Task: estimate the r²SCAN on HSE06 geometries result for a Be–As defect pair (BeSi–AsSi) in 4H-silicon carbide [P6₃mc, #186] (4H polytype, charge 0, spin 1/2, on the hexagonal site of Si and the quasi-cubic site of Si, about C1 symmetry, nucleus: Si with 4 C at 1.86 to 1.90 Å, 1.86 Å from the atom with the most spin, the highest in isotropic coupling's size of 3 such) (remark: the isotropic part lacks core polarization).
Answer: isotropic HFCC of ²⁹Si 27.0 MHz and anisotropic HF interaction constant b for ²⁹Si (defined by A∥ = a + 2b) -0.97 MHz

Task: estimate the r²SCAN on HSE06 geometries result for a C–Bi defect pair (CSi–BiSi) in diamond cubic silicon (charge 0, spin 1/2, about C3v symmetry, nucleus: Si with 3 Si at 2.33 to 2.34 Å and 1 Bi at 2.65 Å, 4.42 Å from the atom with the most spin, mean of 3 alike) (remark: the isotropic part lacks core polarization).
Answer: isotropic HFCC of ²⁹Si -27.1 MHz and anisotropic HF interaction constant b for ²⁹Si (defined by A∥ = a + 2b) -8.78 MHz